Compound, Symmetry, Functional, Result
Mg₄PdCu, I422, HSE06, calculated band gap 0.00 eV
TiGe3C4, P3m1, GFN1-xTB (tight binding), hole mass (harmonic mean over directions) 0.828 m_e; shear modulus (Hill average) 81.37 GPa; Young's modulus (Hill average) 208.4 GPa; elastic constant C11 295.8 GPa; elastic constant C12 105.8 GPa